First-principles data

DFT (PBEsol) run on HfC (hafnium monocarbide) (space group P63mc, No. 186), (11-20) surface, 5.7 Å thin film finished: surface energy = 2.12 J/m² [measured: HfC (phase not stated): mean surface energy 1.825 J/m² (1773 K, multiphase equilibrium)]